DFT results

glassy 29In2O3·46.5ZnO·24.5SnO2
functional: r2SCAN+rVV10
remark: a learned potential made the glass
mean Born charge (In): 3.26 e
mean Born charge (O): -2.12 e
mean Born charge (Sn): 3.95 e
mean Born charge (Zn): 2.17 e

amorphous In13Se87
functional: r2SCAN+rVV10
remark: a learned potential made the glass
mean Born charge (In): 2.91 e
mean Born charge (Se): -0.43 e

glassy 83.7SnO2·16.3In2O3
functional: r2SCAN+rVV10
remark: a learned potential made the glass
mean Born charge (In): 3.39 e
mean Born charge (O): -2.10 e
mean Born charge (Sn): 4.11 e

amorphous Si94Mg6 oxide
functional: r2SCAN+rVV10
remark: a learned potential made the glass
mean Born charge (Mg): 1.97 e
mean Born charge (O): -1.59 e
mean Born charge (Si): 3.17 e

glassy 70Al2O3·30P2O5
functional: r2SCAN+rVV10
remark: a learned potential made the glass
mean Born charge (Al): 2.82 e
mean Born charge (O): -1.68 e
mean Born charge (P): 3.50 e

amorphous Si58Y37Al5 oxynitride with 15% N
functional: r2SCAN+rVV10
remark: a learned potential made the glass
mean Born charge (Al): 2.69 e
mean Born charge (N): -2.26 e
mean Born charge (O): -1.95 e
mean Born charge (Si): 3.19 e
mean Born charge (Y): 3.66 e

amorphous Ti57Zr23Pb20 oxide
functional: r2SCAN+rVV10
remark: a learned potential made the glass
mean Born charge (O): -2.63 e
mean Born charge (Pb): 3.33 e
mean Born charge (Ti): 4.98 e
mean Born charge (Zr): 5.46 e

amorphous Al50Hf39Sc11 oxynitride with 47% N
functional: r2SCAN+rVV10
remark: a learned potential made the glass
mean Born charge (Al): 2.80 e
mean Born charge (Hf): 4.48 e
mean Born charge (N): -2.84 e
mean Born charge (O): -2.36 e
mean Born charge (Sc): 3.64 e

glassy Al0.67La0.33O0.782N0.479
functional: r2SCAN+rVV10
remark: a learned potential made the glass
mean Born charge (Al): 2.57 e
mean Born charge (La): 3.98 e
mean Born charge (N): -2.60 e
mean Born charge (O): -2.30 e

glassy SiO1.43N0.38
functional: r2SCAN+rVV10
remark: a learned potential made the glass
mean Born charge (N): -1.97 e
mean Born charge (O): -1.68 e
mean Born charge (Si): 3.16 e

amorphous Al74Sr15Zr11 oxide
functional: r2SCAN+rVV10
remark: a learned potential made the glass
mean Born charge (Al): 2.70 e
mean Born charge (O): -1.93 e
mean Born charge (Sr): 2.48 e
mean Born charge (Zr): 4.44 e

glassy 49.5In2O3·33.9Ga2O3·16.5HfO2
functional: r2SCAN+rVV10
remark: a learned potential made the glass
mean Born charge (Ga): 2.99 e
mean Born charge (Hf): 4.86 e
mean Born charge (In): 3.26 e
mean Born charge (O): -2.14 e